monoclinic ZrICl (Cm) by r2SCAN+D3(BJ)-ATM -> computed band gap E$_{g}$ 0.43 eV
tetragonal Sc$_{4}$PtIn$_{3}$ (P4/mmm) by MACE-MPA-0 (machine-learned potential) -> E$_{f}$ -0.64 eV per atom
orthorhombic NbPtSi(110) surface (Pnma), 8.2 Å film by EV93 -> work function φ 3.86 eV
monoclinic Sc$_{2}$W$_{2}$C$_{3}$(001) surface (C2/m), 15.5 Å film by hybrid DFT (HSE06) -> density of states within about 0.2 eV of the Fermi energy 0.331 states/eV per atom
orthorhombic SiSe$_{2}$, Pd$_\text{Si}$ defect, 1 in 16 by HSE06+D3(BJ) -> computed HOMO-LUMO gap 1.293 eV
SrPd2Si2 (I4/mmm), (100) surface, 4.3 Å film by DFT (r2SCAN) (remark: doubtful) -> density of states within about 0.2 eV of the Fermi energy 0.631 states/eV per atom
tetragonal ordered ZnS$_{0.4}$Te$_{0.6}$ (I-4m2) by Stillinger-Weber (force field) (remark: without LO-TO splitting) -> highest phonon wavenumber at q = 0 (without LO–TO splitting) 431 cm⁻¹
triclinic Pd$_{2}$Au$_{8}$Al (P-1), neutral V$_\text{Au}$ defect (site 4 of 4), 33-atom cell, from the pure elements by rev-vdW-DF2 (remark: doubtful: it includes the strain energy of another functional's geometry) -> formation energy 0.55 eV
orthorhombic Au$_{2}$Ag$_{7}$InSn$_{2}$ (Amm2), neutral Ag$_\text{Au}$ defect, 36-atom cell by rVV10 -> density of states within about 0.4 eV of the Fermi energy 0.307 states/eV per atom
Cs2SrCdAs2 (P-4m2), P substituting for As, 1 in 16 by hybrid DFT (HSE06) -> substitutional energy 0.33 eV
Zr3AlN2 (P63/mmc), O substituting for N, 1 in 12 by SevenNet-0 (machine-learned potential) -> substitutional energy -1.03 eV
monoclinic ordered Ga$_{6}$Te$_{1.5}$Se$_{1.5}$S$_{2}$ (P2/m) by DFT-PBEsol -> mass per unit volume 5.823 g/cm³, average nearest-neighbor distance 2.664 Å, a-axis lattice constant 6.680 Å, unit-cell parameter b 3.852 Å, unit-cell edge length c 17.71 Å, cell angle beta (conventional cell) 97.43 deg